Simulation summary

compound; space group; system; functional; remark; formation energy [eV per atom]
AgMoNb2Ru4; P4/mmm, tetragonal; -; rSCAN; doubtful: it includes the strain energy of another functional's geometry; 0.0
NbO4Ru; Pmn21, orthorhombic; 2/2 superlattice; SCAN+rVV10; doubtful: it includes the strain energy of another functional's geometry; -2.2